Ba on Hf's site in monoclinic HfO2 (P21/c) (net spin 1 μB at charge -1 and 0 μB at charge -2) was studied in HISS (remark: one charge is never the lowest (negative U); such barriers missed their lab check, and real ones can be far lower), where its classical e⁻ capture barrier (CCD curve crossing, q_initial = -1) equals 0.95 eV and its Marcus activation energy for electron capture by the defect in charge state -1 equals 1.41 eV.
Within hybrid DFT (HSE06), Pd incorporated on the Ga sublattice in wurtzite GaN (P6₃mc) (net spin 2 μB at charge +1 and 3 μB at charge 0) (remark: from an extrapolated curve; such barriers missed their lab check, and real ones can be far lower) is found to have a classical hole-capture energy barrier from the crossing of the configuration-coordinate curves, initial charge 0 of 0.01 eV.
Within hybrid DFT (HSE06), Ir incorporated on the Ga sublattice in ZnGaInO₄ (P2/m) (with its cations ordered, net spin 1 μB at charge +3 and 0 μB at charge +2) (remark: such barriers missed their lab check, and real ones can be far lower) is found to have a classical e⁻ capture barrier (CCD curve crossing, q_initial = +3) of 1.20 eV, a Marcus activation energy for electron capture by the defect in charge state +3 of 1.48 eV, a classical hole-capture energy barrier from the crossing of the configuration-coordinate curves, initial charge +2 of 0.16 eV and a Marcus-theory energy barrier to hole capture, initial charge +2 of 0.16 eV.
Re on Zr's site in monoclinic ZrO2 (P21/c) (net spin 3 μB at charge 0 and 2 μB at charge -1) was studied in DD-r²SCAN (remark: from an extrapolated curve; such barriers missed their lab check, and real ones can be far lower), where its classical e⁻ capture barrier (CCD curve crossing, q_initial = 0) equals 0.01 eV.
Within hybrid DFT (HSE06), a Nb interstitial defect in diamond cubic Si (net spin 1 μB at charge 0 and 0 μB at charge -1) (remark: such barriers missed their lab check, and real ones can be far lower) is found to have a classical e⁻ capture barrier (CCD curve crossing, q_initial = 0) of 0.05 eV and a Marcus activation energy for electron capture by the defect in charge state 0 of 0.04 eV.
Zr incorporated on the Si sublattice in beta-Si₃N₄ (P6₃/m) (net spin 1 μB at charge -1 and 0 μB at charge -2) was studied in hybrid DFT (HSE06) (remark: such barriers missed their lab check, and real ones can be far lower), where its classical e⁻ capture barrier (CCD curve crossing, q_initial = -1) equals 0.07 eV and its Marcus activation energy for electron capture by the defect in charge state -1 equals 0.09 eV.
Within DFT (r2SCAN), a defect pair of Ti incorporated on the Si sublattice and a C-site vacancy in 4H-SiC (on the hexagonal site of C and the quasi-cubic site of Si, net spin 1 μB at charge -1 and 0 μB at charge -2) (remark: such barriers missed their lab check, and real ones can be far lower) is found to have a classical e⁻ capture barrier (CCD curve crossing, q_initial = -1) of 0.01 eV, a Marcus activation energy for electron capture by the defect in charge state -1 of 0.01 eV and a Marcus-theory energy barrier to hole capture, initial charge -2 of 1.77 eV.
Within DD-r²SCAN, W incorporated on the Hf sublattice in ZrHfO₄ (Pc) (net spin 1 μB at charge -3 and 0 μB at charge -4) (remark: such barriers missed their lab check, and real ones can be far lower) is found to have a classical e⁻ capture barrier (CCD curve crossing, q_initial = -3) of 0.08 eV and a Marcus activation energy for electron capture by the defect in charge state -3 of 0.08 eV.
Within hybrid DFT (HSE06), As on Si's site in alpha-quartz SiO2 (P3221) (net spin 1 μB at charge 0 and 0 μB at charge -1) (remark: one charge is never the lowest (negative U); such barriers missed their lab check, and real ones can be far lower) is found to have a classical e⁻ capture barrier (CCD curve crossing, q_initial = 0) of 0.37 eV, a Marcus activation energy for electron capture by the defect in charge state 0 of 0.47 eV, a classical hole-capture energy barrier from the crossing of the configuration-coordinate curves, initial charge -1 of 1.99 eV and a Marcus-theory energy barrier to hole capture, initial charge -1 of 1.02 eV.
An Al-site vacancy in w-AlN (net spin 1 μB at charge -2 and 0 μB at charge -3, in a metastable form at charge -2) was studied in hybrid DFT (HSE06) (remark: the carrier changes its orbital on the way; such barriers missed their lab check, and real ones can be far lower), where its classical e⁻ capture barrier (CCD curve crossing, q_initial = -2) equals 1.13 eV, its Marcus activation energy for electron capture by the defect in charge state -2 equals 1.43 eV and its Marcus-theory energy barrier to hole capture, initial charge -3 equals 1.44 eV.
Within DD-r²SCAN, an Ir interstitial defect in zinc-blende GaAs (F4̄3m) (net spin 1 μB at charge 0 and 0 μB at charge -1) (remark: the carrier changes its orbital on the way; such barriers missed their lab check, and real ones can be far lower) is found to have a classical e⁻ capture barrier (CCD curve crossing, q_initial = 0) of 0.00 eV and a Marcus activation energy for electron capture by the defect in charge state 0 of 0.00 eV.
Within hybrid DFT (HSE06), a vacancy of O next to interstitial H in bixbyite In2O3 (Ia-3) (net spin 1 μB at charge +2 and 0 μB at charge +1, in a metastable form at charge +1) (remark: one charge is never the lowest (negative U); the pair isn't bound at some charges; the host also self-traps holes; such barriers missed their lab check, and real ones can be far lower) is found to have a classical hole-capture energy barrier from the crossing of the configuration-coordinate curves, initial charge +1 of 0.93 eV.
A C-vacancy complex in diamond-cubic Ge (Fd3̄m) (net spin 2 μB at charge -2 and 1 μB at charge -3) was studied in hybrid DFT (HSE06) (remark: the spin is unsure; less sure for a partly filled level; depends on the cell's size; from an extrapolated curve; such barriers missed their lab check, and real ones can be far lower), where its classical e⁻ capture barrier (CCD curve crossing, q_initial = -2) equals 0.04 eV.
Within hybrid DFT (HSE06), Ru on Al's site in α-Al2O3 (R-3c) (net spin 1 μB at charge -2 and 2 μB at charge -3, in a metastable form at charge -2) (remark: one charge is never the lowest (negative U); the carrier changes its orbital on the way; such barriers missed their lab check, and real ones can be far lower) is found to have a classical e⁻ capture barrier (CCD curve crossing, q_initial = -2) of 0.16 eV and a Marcus activation energy for electron capture by the defect in charge state -2 of 0.14 eV.
Ag incorporated on the Ga sublattice in monoclinic Ga₂O₃ (on the Ga site with 6 O neighbours at a mean 2.00 Å, net spin 1 μB at charge +1 and 2 μB at charge 0) was studied in hybrid DFT (HSE06) (remark: such barriers missed their lab check, and real ones can be far lower), where its classical e⁻ capture barrier (CCD curve crossing, q_initial = +1) equals 0.94 eV and its Marcus activation energy for electron capture by the defect in charge state +1 equals 1.23 eV.
Ag on Ti's site in rutile TiO2 (P42/mnm) (net spin 0 μB at charge +1 and 1 μB at charge 0) was studied in DD-r²SCAN (remark: the same atoms are lower as another defect; depends on the cell's size; from an extrapolated curve; such barriers missed their lab check, and real ones can be far lower), where its classical e⁻ capture barrier (CCD curve crossing, q_initial = +1) equals 0.98 eV.